Simulation summary

compound & symmetry & system & method & remark & result \\
\hline
zinc-blende SiGe & F-43m & B on Si's site, an ordered alloy, charge -1, atom: B with 4 Ge at 2.14 to 2.15 Å, part of the defect & HSE06 ΔSCF on r²SCAN geometries & such values missed their lab check, which had only other elements; metastable, as the same atoms form a lower defect; one k-point can split like atoms by about 0.3 eV & B 1s binding energy minus that of boron substituting for germanium in charge state -1 0.41 eV \\
wurtzite AlN & P6$_3$mc, hexagonal & defect pair of substitutional B on the Al site and H in an interstitial position, charge +1, atom: B with 3 N at 1.52 to 1.53 Å, part of the defect & r²SCAN ΔSCF & such values missed their lab check, which had only other elements & B 1s binding energy minus that of boron substituting for aluminum in charge state 0 0.67 eV; initial-state B 1s binding-energy shift with respect to the B_Al defect with charge 0 0.49 eV; B 1s XPS shift due to final-state effects (referenced to boron substituting for aluminum in the 0 charge state) 0.18 eV \\
pristine ($\bar{1}$11) facet of m-ZrO$_2$ & - & B atom (in B2H6; bonded to 3 H, and to O of the surface) of reacted B2H6 (rearranged), 0.75 nm⁻² coverage & PBEsol ΔSCF on r²SCAN+rVV10 geometries & not checked against measurements; other products may be lower & B 1s CLS vs. the B site with 4 H and one B as bonded neighbors in gas-phase B$_2$H$_6$ -1.43 eV \\
hydroxylated α-cristobalite SiO$_2$(101) (single silanols, 4.9 OH/nm²) & - & B atom (in B2H5; bonded to 4 H and B) of the adsorbed product of the step O-H* + B2H6 → O-B2H5* + H2, 0.61 nm⁻² coverage & r²SCAN ΔSCF on r²SCAN+rVV10 geometries & not checked against measurements; the product may have lower forms & B 1s CLS vs. the B site with 4 H and one B as bonded neighbors in gas-phase B$_2$H$_6$ -1.25 eV; initial-state B 1s binding energy shift with respect to B bound to 4 H and another B in gaseous B$_2$H$_6$ -0.19 eV; ΔBE_final-state(B 1s) vs. B bonded to 4 H and B in B$_2$H$_6$(g) -1.06 eV \\
cubic GaAs & - & defect pair of substitutional B on the Ga site and substitutional O on the As site, charge -1, atom: B with 1 O at 1.31 Å and 2 As at 2.13 Å, part of the defect & PBEsol ΔSCF on r²SCAN geometries & such values missed their lab check, which had only other elements; one k-point can split like atoms by about 0.3 eV & B 1s binding energy minus that of boron substituting for gallium in charge state 0 0.21 eV \\
BN & F-43m & C on N's site next to interstitial H, charge 0, atom: B with 1 C at 1.56 Å and 3 N at 1.56 to 1.57 Å, 1.6 Å from the defect & PBEsol ΔSCF on r²SCAN geometries & such values missed their lab check, which had only other elements & B 1s binding energy shift with respect to the pristine bulk -0.89 eV \\
clean (111) surface of copper & - & B atom (in BBr2; bonded to 2 Br, and to 3 Cu of the surface) of reacted BBr3 (split into BBr2 (on Cu) and Br (on Cu)), 1.14 nm⁻² coverage & r²SCAN ΔSCF on r²SCAN+rVV10 geometries & not checked against measurements; other products may be lower & E$_B$(B 1s) + Φ(adsorbate-free surface) − E$_B$(B 1s of B bonded to 3 Br in gas-phase BBr$_3$) -4.45 eV; initial-state component of the B 1s XPS chemical shift with respect to B coordinated by 3 Br in gaseous BBr$_3$, after addition of the adsorbate-free substrate's work function -0.94 eV; screening contribution to the B 1s binding energy shift with respect to B bound to 3 Br in gaseous BBr$_3$, with the work function of the adsorbate-free surface added -3.51 eV \\
Ir(111) surface with a 1/4 ML (2×2) oxygen overlayer in fcc hollow sites & - & B atom (bonded to 3 H, and to 3 Ir of the surface) of intact adsorbed BH3, 0.98 nm⁻² coverage & RPBE ΔSCF on r²SCAN+rVV10 geometries & not checked against measurements; at best metastable, as a reacted form is lower & E$_B$(B 1s) + Φ(adsorbate-free surface) − E$_B$(B 1s of B bonded to 3 H in gas-phase BH$_3$) -3.33 eV \\
4H-SiC & - & defect pair of substitutional B on the Si site and substitutional B on the Si site, 4H polytype, charge 0, on the Si site with 4 C at 1.89 to 1.90 Å, atom: B with 3 C at 1.63 to 1.64 Å, part of the defect & r²SCAN ΔSCF & such values missed their lab check, which had only other elements & B 1s binding energy minus that of boron substituting for silicon in charge state -1 0.87 eV; initial-state B 1s binding-energy shift with respect to the B_Si defect with charge -1 0.88 eV; B 1s XPS shift due to final-state effects (referenced to boron substituting for silicon in the -1 charge state) -0.01 eV \\
beta-Si3N4 & P63/m & B on Si's site next to a vacancy of N, charge 0, on the N site with 3 Si at 1.73 Å, atom: B with 3 N at 1.47 to 1.50 Å, part of the defect & HSE06 ΔSCF on r²SCAN geometries & such values missed their lab check, which had only other elements & B 1s binding energy minus that of boron substituting for silicon in charge state -1 0.59 eV \\
Si$_2$N$_2$O & Cmc2$_1$, orthorhombic & defect pair of substitutional B on the Si site and a N antisite on the O site, charge +2, atom: B with 3 N at 1.38 to 1.48 Å, part of the defect & r²SCAN ΔSCF & such values missed their lab check, which had only other elements; the ground state's spin is unsure; less sure, as charge may have moved towards the hole & B 1s binding energy minus that of boron substituting for silicon in charge state -1 1.58 eV; B 1s XPS shift due to final-state effects (referenced to boron substituting for silicon in the -1 charge state) -0.23 eV \\
wurtzite GaN & - & defect pair of substitutional B on the Ga site and substitutional F on the N site, charge +2, atom: B with 3 N at 1.52 to 1.53 Å, part of the defect & PBEsol ΔSCF on r²SCAN geometries & such values missed their lab check, which had only other elements & B 1s binding energy minus that of boron substituting for gallium in charge state 0 0.59 eV \\
amorphous Al$_2$O$_3$ surface with OH at an areal density of 7.2 nm⁻² & - & B atom (bonded to 3 Cl, and to O of the surface) of intact adsorbed BCl3, 0.90 nm⁻² coverage & HSE06 ΔSCF on r²SCAN+rVV10 geometries & not checked against measurements; one small patch, and a learned potential made the glass; the surface is metastable, as it has a lower form; a bond of the surface opens & B 1s BE shift from B with 3 bonded Cl neighbors in BCl$_3$ vapor -1.98 eV \\
bare (110) face of RuAl & - & B atom (bonded to 3 F, and to 2 Ru of the surface) of intact adsorbed BF3, 1.00 nm⁻² coverage & r²SCAN ΔSCF on r²SCAN+rVV10 geometries & not checked against measurements & E$_B$(B 1s) + Φ(adsorbate-free surface) − E$_B$(B 1s of B bonded to 3 F in gas-phase BF$_3$) -5.38 eV; initial-state component of the B 1s XPS chemical shift with respect to B coordinated by 3 F in gaseous BF$_3$, after addition of the adsorbate-free substrate's work function -0.42 eV; screening contribution to the B 1s binding energy shift with respect to B bound to 3 F in gaseous BF$_3$, with the work function of the adsorbate-free surface added -4.96 eV \\
bare (110) face of NiAl & - & B atom (in B2H5; bonded to 3 H and B, and to 2 Ni and Al of the surface) of reacted B2H6 (split into B2H5 (on Al and Ni) and H (on Ni)), 1.08 nm⁻² coverage & PBEsol ΔSCF on r²SCAN+rVV10 geometries & not checked against measurements; other products may be lower & work-function-corrected B 1s BE shift (adsorbate-free surface Φ added) relative to B bonded to 4 H and B in gas-phase B$_2$H$_6$ -2.78 eV \\
bare monoclinic HfO2(001) & - & B atom (in BCl2; bonded to 2 Cl, and to 2 O of the surface) of reacted BCl3 (split into BCl2 (on Hf and O) and Cl (on Hf)), coverage 0.95 per nm² & r²SCAN ΔSCF on r²SCAN+rVV10 geometries & not checked against measurements; the surface is metastable, as it has a lower form; other products may be lower & B 1s BE shift from B with 3 bonded Cl neighbors in BCl$_3$ vapor -1.57 eV; initial-state contribution to the boron 1s chemical shift from boron with 3 bonded chlorine neighbours in BCl$_3$ vapour -0.37 eV; final-state relaxation contribution to the B 1s chemical shift from boron bonded to 3 chlorine atoms in the free BCl$_3$ molecule -1.20 eV \\